compound & symmetry & method & position of the strongest infrared absorption band [1/cm] & integrated molar absorption coefficient of the strongest IR band [km/mol] & sum of infrared (IR) band intensities [km/mol] & highest LO frequency of the IR-active modes [1/cm] \\
\hline
triclinic SrRuF6 & No. 2 & r2SCAN and HSE06 & 589 & 592 & 2175 & 684 \\
KAuSe & Cmcm, orthorhombic & r2SCAN+rVV10 and r2SCAN & 219 & 49.3 & 217 & 246 \\
Pb$_{4}$Zr$_{3}$TiO$_{12}$ (PZT 75/25) & P1, triclinic & r²SCAN & 254 & 3344 & 29766 & 800 \\
Li$_{2}$NiW$_{2}$O$_{8}$ & P$\bar{1}$, triclinic & r2SCAN+U and HSE06 & 801 & 1841 & 11211 & 969 \\
CaPtTeO$_{6}$ & P312, trigonal & r²SCAN & 512 & 2746 & 4926 & 692 \\
CuPS$_{3}$ & P4$_{2}$/mnm, tetragonal & r²SCAN & 472 & 932 & 1890 & 591 \\
ZnGa$_{2}$SeS$_{3}$ & P1, triclinic & r²SCAN & 320 & 482 & 2005 & 387 \\
BaPtF$_{6}$ (barium hexafluoroplatinate) & R$\bar{3}$, rhombohedral & r²SCAN & 552 & 770 & 1558 & 613 \\